Calculated properties

* amorphous SiO2 with 4.1 OH/nm², band of the symmetric Si-Cl stretch of Cl bonded to Si (the higher in wavenumber of 2 such; one mode per cell) at the reacting site after the step O-H* + Si2Cl6 → O-Si(SiCl3)Cl2* + HCl (SiCl3 = trichlorosilyl), 1.5 nm² cell: PBEsol (remark: one small patch, and a learned potential made the glass; the product may have lower forms) average length of the bonds undergoing the stretching vibration 2.045 Å